Computed values

r2SCAN+U, with PBEsol+U's ε∞ predicts that Ti₂CoCaO₆ [P4₂/nmc] has a static dielectric constant ε0 of 137.7. r2SCAN+rVV10, with PBEsol+U's ε∞ predicts that FeBa₂SbS₅ [Pnma] has a static dielectric constant ε0 of 13.5.